Simulation summary

Ca2IrGa12 in P4/mmm was studied in r2SCAN, where its volume-normalised absorption cross-section of a small spherical particle in water over 400–700 nm equals 12 μm²/μm³ and its volume-normalised absorption cross-section of a small spherical particle in water over 700–1350 nm equals 4.9 μm²/μm³. LaSc2Zr in R3m was studied in r2SCAN, where its hyperbolic window width equals 0.00 eV and its avg. Im ε_inter for λ from 800 to 2500 nm equals 47. Within r2SCAN, Ca3Ag2Al9 in Immm is found to have an electric field gradient (EFG) V_zz at silver nuclei of 2.53 ×10²¹ V/m² and an asymmetry parameter of the electric field gradient at Ag of 1. RhTe in P21/c was studied in HSE06, where its calculated SOC-corrected band gap equals 0.00 eV.